Simulation summary

* rhombohedral Ga4InAsP4 (space group R3m): PET-OMat-S (machine-learned potential) VRH shear modulus G 40.45 GPa, polycrystalline Young's modulus (Hill) 101.0 GPa, single-crystal elastic constant C11 125.5 GPa, single-crystal elastic constant C12 38.75 GPa, single-crystal elastic constant C13 33.01 GPa, single-crystal elastic constant C33 142.2 GPa
* tetragonal Al4NAs2P (space group I-4): PET-OMAD-S (machine-learned potential) VRH shear modulus G 44.46 GPa, polycrystalline Young's modulus (Hill) 115.2 GPa, single-crystal elastic constant C11 132.2 GPa, single-crystal elastic constant C12 74.97 GPa, single-crystal elastic constant C13 74.19 GPa, single-crystal elastic constant C33 132.4 GPa
* Mg2CdZnO4 (space group P-4m2): PET-OMat-S (machine-learned potential) VRH shear modulus G 37.60 GPa, polycrystalline Young's modulus (Hill) 101.3 GPa, single-crystal elastic constant C11 178.8 GPa, single-crystal elastic constant C12 54.90 GPa, single-crystal elastic constant C13 97.99 GPa, single-crystal elastic constant C33 135.7 GPa
* trigonal Ga4P2AsSb (space group P3m1): optB88-vdW VRH shear modulus G 36.84 GPa, polycrystalline Young's modulus (Hill) 91.86 GPa, single-crystal elastic constant C11 112.8 GPa, single-crystal elastic constant C12 41.68 GPa, single-crystal elastic constant C13 24.64 GPa, single-crystal elastic constant C33 136.8 GPa
* Al5N2PAs2 (space group R3m): PET-OMAD-S (machine-learned potential) VRH shear modulus G 34.33 GPa, polycrystalline Young's modulus (Hill) 91.79 GPa, single-crystal elastic constant C11 125.5 GPa, single-crystal elastic constant C12 72.96 GPa, single-crystal elastic constant C13 61.02 GPa, single-crystal elastic constant C33 218.9 GPa
* AgSeO3 (space group P21/m): PBEsol VRH shear modulus G 35.63 GPa, polycrystalline Young's modulus (Hill) 93.40 GPa, isotropic Poisson ratio (VRH) 0.311, v_L (polycrystal) 4.496 km s⁻¹, S-wave velocity of the polycrystalline material 2.356 km s⁻¹
* monoclinic BiSb3Se4Te2 (space group Pm): rVV10 VRH shear modulus G 20.45 GPa, polycrystalline Young's modulus (Hill) 51.26 GPa, isotropic Poisson ratio (VRH) 0.253
* rhombohedral P2SSe2 (space group R-3m): rVV10 VRH shear modulus G 28.28 GPa, polycrystalline Young's modulus (Hill) 69.90 GPa, single-crystal elastic constant C11 130.5 GPa, single-crystal elastic constant C12 25.15 GPa, single-crystal elastic constant C13 20.40 GPa
* monoclinic AlNa3AsP (space group C2/m): PET-OMAD-S+D3(BJ) (machine-learned potential) (remark: doubtful: it relaxed to a cell whose proportions differ from the given one's by over 8%) VRH shear modulus G 16.46 GPa, polycrystalline Young's modulus (Hill) 41.27 GPa, highest zone-center phonon frequency of the computed cell 397.4 1/cm, formation energy referenced to the Ibam phases of Na3AlAs2 and Na3AlP2 0.693 meV/atom, isotropic Poisson ratio (VRH) 0.254, v_L (polycrystal) 4.341 km s⁻¹
* trigonal Hg6S4SeTe (space group P3m1): PET-OMat-S (machine-learned potential) VRH shear modulus G 14.13 GPa, polycrystalline Young's modulus (Hill) 38.20 GPa, single-crystal elastic constant C11 60.69 GPa, single-crystal elastic constant C12 34.64 GPa, single-crystal elastic constant C13 30.23 GPa, single-crystal elastic constant C33 75.79 GPa
* cadmium thiogallate (CdGa2S4): PET-OMAD-S (machine-learned potential) VRH shear modulus G 22.51 GPa, polycrystalline Young's modulus (Hill) 56.82 GPa, single-crystal elastic constant C11 59.41 GPa, single-crystal elastic constant C12 26.12 GPa, single-crystal elastic constant C13 32.74 GPa, single-crystal elastic constant C33 56.63 GPa
* tetragonal intermetallic AlSc2In (space group P4/mmm): PBEsol (remark: doubtful: differences from other cells or methods may come from unequal k-meshes, smearings or other settings) VRH shear modulus G 43.60 GPa, polycrystalline Young's modulus (Hill) 110.2 GPa, single-crystal elastic constant C11 138.4 GPa, single-crystal elastic constant C12 19.99 GPa, single-crystal elastic constant C13 69.72 GPa, single-crystal elastic constant C33 105.3 GPa
* tetragonal Al2SbBi (space group P-4m2): PET-OMAD-S (machine-learned potential) VRH shear modulus G 26.39 GPa, polycrystalline Young's modulus (Hill) 66.69 GPa, single-crystal elastic constant C11 88.24 GPa, single-crystal elastic constant C12 19.12 GPa, single-crystal elastic constant C13 34.75 GPa, single-crystal elastic constant C33 69.25 GPa
* tetragonal intermetallic Y6Zn2AlIn3 (space group I4mm): PET-OMat-S (machine-learned potential) VRH shear modulus G 29.39 GPa, polycrystalline Young's modulus (Hill) 75.59 GPa, highest zone-center phonon frequency of the computed cell 220.8 1/cm, formation energy referenced to the P4/mmm phases of Y3ZnAl2 and Y3ZnIn2 6.270 meV/atom, isotropic Poisson ratio (VRH) 0.286, v_L (polycrystal) 4.123 km s⁻¹
* hexagonal Mg2Ba2As2O (space group P63/mmc): PET-OMat-S (machine-learned potential) VRH shear modulus G 27.58 GPa, polycrystalline Young's modulus (Hill) 69.21 GPa, single-crystal elastic constant C11 83.19 GPa, single-crystal elastic constant C12 42.09 GPa, single-crystal elastic constant C13 24.48 GPa, single-crystal elastic constant C33 77.37 GPa
* monoclinic Ca2Sr2SiGeO8 (space group C2): MACE-MPA-0 (machine-learned potential) VRH shear modulus G 38.24 GPa, polycrystalline Young's modulus (Hill) 99.75 GPa, highest zone-center phonon frequency of the computed cell 855.9 1/cm, formation energy referenced to the F222 phases of Sr4SiGeO8 and Ca4SiGeO8 1.897 meV/atom, isotropic Poisson ratio (VRH) 0.304, v_L (polycrystal) 5.959 km s⁻¹